Calculated properties

Task: estimate the DFT-PBE result for OsPtLi₂O₆ (R-3) (under biaxial strain of -2% in the (0001) plane).
Answer: a-axis lattice constant 5.034 Å, unit-cell edge length c 13.61 Å, mass per unit volume 8.257 g/cm3, mean nearest-neighbour distance 1.902 Å, shortest Os–X distance (X in the first shell) 1.922 Å and distance from osmium to the furthest atom in its first coordination sphere 1.922 Å

Q: What does PBE+U give for ZnFeSi₂O₆ (C2/c)?
A: The a-axis lattice constant is 9.875 Å, the b-axis length is 9.420 Å, the unit-cell edge length c is 5.399 Å and the conventional unit-cell parameter β is 111.0 deg.

Q: What does PBE+U give for K3Mn2VO8 (P-3m1)?
A: The a-axis lattice constant is 5.659 Å and the unit-cell edge length c is 7.548 Å.

Task: estimate the DFT-PBEsol result for delta′-NbN (P6₃/mmc).
Answer: a-axis lattice constant 2.958 Å, unit-cell edge length c 5.504 Å, mass per unit volume 8.516 g/cm3, mean nearest-neighbour distance 2.193 Å and minimum distance from Nb to any other atom 2.193 Å
In experiments on it, a = 2.968, c = 5.535 Å (δ (NbN II), hexagonal, X-ray powder diffraction). In experiments on NbN (hexagonal), the density is 8.4 g/cm³.